Calculated properties

According to harmonic transition-state theory on optB88-vdW//rev-vdW-DF2, the reaction HCHO* → CH2* + O* on Mo(110) precovered with 2.3 (EtCp) per nm² (1.75 nm² cell) (remark: the same calculation in rev-vdW-DF2 missed its lab check on clean surfaces' barriers; any barrier to entering the layer is left out) has a decadic logarithm of the reactive sticking coefficient at 300 °C in the absence of blocking by the layer of 0.0.